1. amorphous In-Ga oxide (In:Ga = 2:1), O atom (neighbours Ga at 1.82 Å (which has 4 O), In at 2.15 Å (6 O), In at 2.16 Å (6 O), In at 2.56 Å (6 O)), defect-free, quenched sample 5, 1 eV broadening, energy scale calibrated to ZnO's measured peak: r²SCAN with half a core hole (remark: not checked against measurements; a learned potential made the glass) X-ray absorption cross-section σ at O K-edge peak 1 of 3 1.00 Mb, oxygen K-edge photoabsorption cross section at peak 2 of 3 0.80 Mb, maximum cross-section of the 3rd of 3 peaks in the O K-edge absorption spectrum 1.09 Mb
2. amorphous In-Zn oxide (In:Zn = 5:1), O atom (neighbours In at 2.10 Å (which has 5 O), In at 2.11 Å (5 O), In at 2.14 Å (5 O); 1.68 Å from the defect) at an O vacancy (charge +2; the missing O was bonded to 3 In and 1 Zn; nearest metals In at 2.2 Å, In at 2.3 Å, Zn at 2.7 Å, In at 2.7 Å and In at 3.4 Å), 1 eV broadening, energy scale calibrated to ZnO's measured peak: r²SCAN with a full core hole (remark: not checked against measurements; a learned potential made the glass) X-ray absorption cross-section σ at O K-edge peak 1 of 3 0.95 Mb, oxygen K-edge photoabsorption cross section at peak 2 of 3 0.77 Mb, maximum cross-section of the 3rd of 3 peaks in the O K-edge absorption spectrum 0.41 Mb
3. non-crystalline In-Ga oxide of metal composition In:Ga = 1:5, O atom (neighbours Ga at 1.83 Å (which has 5 O), Ga at 1.92 Å (5 O), In at 2.16 Å (6 O)), defect-free, quenched sample 4, 1 eV broadening, energy scale calibrated to ZnO's measured peak: r²SCAN with a full core hole (remark: not checked against measurements; a learned potential made the glass) X-ray absorption cross-section σ at O K-edge peak 1 of 2 1.34 Mb, oxygen K-edge photoabsorption cross section at peak 2 of 2 0.76 Mb
4. non-crystalline Ga-Zn oxide of metal composition Ga:Zn = 2:1, O atom (of a hydroxyl; neighbours Ga at 1.89 Å (which has 4 O), Ga at 2.14 Å (5 O); H at 0.979 Å; 0.98 Å from the defect) at interstitial H (charge +1; as a hydroxyl; nearest metals Ga at 2.3 Å, Ga at 2.6 Å, Ga at 2.7 Å, Ga at 3.1 Å and Ga at 3.3 Å), 1 eV broadening, energy scale calibrated to ZnO's measured peak: LAK with a full core hole on r²SCAN geometries (remark: not checked against measurements; a learned potential made the glass; includes a lasting rearrangement of the glass) X-ray absorption cross-section σ at O K-edge peak 1 of 2 1.62 Mb, oxygen K-edge photoabsorption cross section at peak 2 of 2 0.90 Mb
5. amorphous phase of In-Ga-Zn-O with 3:2:1 cation stoichiometry, O atom (neighbours Ga at 1.92 Å (which has 4 O), In at 2.27 Å (6 O), Zn at 2.28 Å (5 O), In at 2.33 Å (6 O), In at 2.51 Å (6 O)), defect-free, quenched sample 5, 1 eV broadening, energy scale calibrated to ZnO's measured peak: r²SCAN with half a core hole (remark: not checked against measurements; a learned potential made the glass) X-ray absorption cross-section σ at O K-edge peak 1 of 4 1.19 Mb, oxygen K-edge photoabsorption cross section at peak 2 of 4 0.84 Mb, maximum cross-section of the 3rd of 4 peaks in the O K-edge absorption spectrum 1.07 Mb, σ_peak (O K-edge, peak 4 of 4) 0.68 Mb
6. non-crystalline Ga-Zn oxide of metal composition Ga:Zn = 1:2, O atom (neighbours Zn at 1.96 Å (which has 4 O), Zn at 2.00 Å (4 O), Zn at 2.01 Å (4 O), Zn at 2.03 Å (5 O)), defect-free, quenched sample 7, 1 eV broadening, energy scale calibrated to ZnO's measured peak: r²SCAN with half a core hole (remark: not checked against measurements; a learned potential made the glass) X-ray absorption cross-section σ at O K-edge peak 1 of 4 1.13 Mb, oxygen K-edge photoabsorption cross section at peak 2 of 4 1.21 Mb, maximum cross-section of the 3rd of 4 peaks in the O K-edge absorption spectrum 0.66 Mb, σ_peak (O K-edge, peak 4 of 4) 0.67 Mb
7. amorphous In-Ga oxide (In:Ga = 1:2), O atom (neighbours Ga at 1.81 Å (which has 4 O), In at 2.10 Å (6 O), In at 2.11 Å (6 O); 3.83 Å from the defect) at an O vacancy (charge +2; the missing O was bonded to 1 In and 2 Ga; nearest metals Ga at 1.8 Å, Ga at 2.2 Å, In at 2.7 Å, Ga at 3.5 Å and Ga at 3.5 Å), 1 eV broadening, energy scale calibrated to ZnO's measured peak: r²SCAN with a full core hole (remark: not checked against measurements; a learned potential made the glass; includes a lasting rearrangement of the glass) X-ray absorption cross-section σ at O K-edge peak 1 of 2 1.18 Mb, oxygen K-edge photoabsorption cross section at peak 2 of 2 0.90 Mb
8. amorphous In-Ga-Zn oxide (In:Ga:Zn = 2:1:1), O atom (neighbours Zn at 1.92 Å (which has 4 O), In at 2.04 Å (5 O), In at 2.07 Å (6 O), Ga at 2.33 Å (5 O)), defect-free, quenched sample 6, 1 eV broadening, energy scale calibrated to ZnO's measured peak: r²SCAN with half a core hole (remark: not checked against measurements; a learned potential made the glass) X-ray absorption cross-section σ at O K-edge peak 1 of 4 0.97 Mb, oxygen K-edge photoabsorption cross section at peak 2 of 4 1.00 Mb, maximum cross-section of the 3rd of 4 peaks in the O K-edge absorption spectrum 0.84 Mb, σ_peak (O K-edge, peak 4 of 4) 0.54 Mb
9. amorphous phase of In-Ga-Zn-O with 3:1:1 cation stoichiometry, O atom (neighbours In at 2.15 Å (which has 5 O), In at 2.17 Å (5 O), In at 2.27 Å (6 O), In at 2.38 Å (6 O); 2.65 Å from the defect) at an O vacancy (charge +2; the missing O was bonded to 4 In; nearest metals In at 2.2 Å, In at 2.4 Å, In at 2.5 Å, In at 2.8 Å and Zn at 3.3 Å), 1 eV broadening, energy scale calibrated to ZnO's measured peak: LAK with a full core hole on r²SCAN geometries (remark: not checked against measurements; a learned potential made the glass; includes a lasting rearrangement of the glass) X-ray absorption cross-section σ at O K-edge peak 1 of 3 1.10 Mb, oxygen K-edge photoabsorption cross section at peak 2 of 3 0.63 Mb, maximum cross-section of the 3rd of 3 peaks in the O K-edge absorption spectrum 0.63 Mb
10. non-crystalline Ga-Zn oxide of metal composition Ga:Zn = 1:5, O atom (neighbours Zn at 1.88 Å (which has 4 O), Zn at 1.97 Å (4 O), Zn at 2.01 Å (4 O), Zn at 2.06 Å (4 O)), defect-free, quenched sample 1, 1 eV broadening, energy scale calibrated to ZnO's measured peak: r²SCAN with half a core hole (remark: not checked against measurements; a learned potential made the glass) X-ray absorption cross-section σ at O K-edge peak 1 of 3 1.36 Mb, oxygen K-edge photoabsorption cross section at peak 2 of 3 0.49 Mb, maximum cross-section of the 3rd of 3 peaks in the O K-edge absorption spectrum 0.51 Mb
11. non-crystalline In-Zn oxide of metal composition In:Zn = 2:1, O atom (neighbours In at 2.07 Å (which has 5 O), In at 2.19 Å (6 O), In at 2.29 Å (6 O), In at 2.40 Å (6 O)), defect-free, quenched sample 5, 1 eV broadening, energy scale calibrated to ZnO's measured peak: r²SCAN with half a core hole (remark: not checked against measurements; a learned potential made the glass) X-ray absorption cross-section σ at O K-edge peak 1 of 3 0.88 Mb, oxygen K-edge photoabsorption cross section at peak 2 of 3 1.05 Mb, maximum cross-section of the 3rd of 3 peaks in the O K-edge absorption spectrum 1.09 Mb
12. Ga₂O₃ in the amorphous phase, O atom (neighbours Ga at 1.81 Å (which has 4 O), Ga at 1.86 Å (5 O), Ga at 2.15 Å (5 O)), defect-free, quenched sample 6, 1 eV broadening, energy scale calibrated to ZnO's measured peak: r²SCAN with half a core hole (remark: not checked against measurements; a learned potential made the glass) X-ray absorption cross-section σ at O K-edge peak 1 of 4 1.04 Mb, oxygen K-edge photoabsorption cross section at peak 2 of 4 0.98 Mb, maximum cross-section of the 3rd of 4 peaks in the O K-edge absorption spectrum 1.04 Mb, σ_peak (O K-edge, peak 4 of 4) 0.46 Mb
13. amorphous phase of In-Ga-Zn-O with 5:1:6 cation stoichiometry, O atom (neighbours Zn at 2.03 Å (which has 5 O), In at 2.15 Å (5 O), In at 2.16 Å (6 O), In at 2.21 Å (5 O)), defect-free, quenched sample 5, 1 eV broadening, energy scale calibrated to ZnO's measured peak: r²SCAN with half a core hole (remark: not checked against measurements; a learned potential made the glass) X-ray absorption cross-section σ at O K-edge peak 1 of 4 0.97 Mb, oxygen K-edge photoabsorption cross section at peak 2 of 4 0.95 Mb, maximum cross-section of the 3rd of 4 peaks in the O K-edge absorption spectrum 0.81 Mb, σ_peak (O K-edge, peak 4 of 4) 0.89 Mb
14. non-crystalline Ga-Zn oxide of metal composition Ga:Zn = 1:1, O atom (neighbours Zn at 1.84 Å (which has 4 O), Zn at 1.85 Å (4 O), Zn at 1.94 Å (4 O)), defect-free, quenched sample 1, 1 eV broadening, energy scale calibrated to ZnO's measured peak: r²SCAN with a full core hole (remark: not checked against measurements; a learned potential made the glass) X-ray absorption cross-section σ at O K-edge peak 1 of 4 0.91 Mb, oxygen K-edge photoabsorption cross section at peak 2 of 4 0.84 Mb, maximum cross-section of the 3rd of 4 peaks in the O K-edge absorption spectrum 0.39 Mb, σ_peak (O K-edge, peak 4 of 4) 0.41 Mb
15. amorphous phase of In-Ga-Zn-O with 2:1:2 cation stoichiometry, O atom (neighbours Zn at 1.96 Å (which has 4 O), Zn at 1.97 Å (5 O), In at 2.14 Å (5 O), In at 2.15 Å (6 O)), defect-free, quenched sample 7, 1 eV broadening, energy scale calibrated to ZnO's measured peak: r²SCAN with a full core hole (remark: not checked against measurements; a learned potential made the glass) X-ray absorption cross-section σ at O K-edge peak 1 of 4 0.72 Mb, oxygen K-edge photoabsorption cross section at peak 2 of 4 1.05 Mb, maximum cross-section of the 3rd of 4 peaks in the O K-edge absorption spectrum 0.87 Mb, σ_peak (O K-edge, peak 4 of 4) 0.43 Mb
16. amorphous In-Zn oxide (In:Zn = 1:3), O atom (neighbours Zn at 1.91 Å (which has 3 O), Zn at 1.98 Å (4 O), Zn at 2.10 Å (4 O), In at 2.36 Å (5 O); 2.61 Å from the defect) at an O vacancy (charge 0; the missing O was bonded to 2 In and 2 Zn; nearest metals Zn at 1.8 Å, In at 2.2 Å, In at 2.2 Å, Zn at 2.4 Å and Zn at 3.1 Å), 1 eV broadening, energy scale calibrated to ZnO's measured peak: LAK with a full core hole on r²SCAN geometries (remark: not checked against measurements; a learned potential made the glass; it may ionize in a larger cell) X-ray absorption cross-section σ at O K-edge peak 1 of 3 0.87 Mb, oxygen K-edge photoabsorption cross section at peak 2 of 3 0.89 Mb, maximum cross-section of the 3rd of 3 peaks in the O K-edge absorption spectrum 0.56 Mb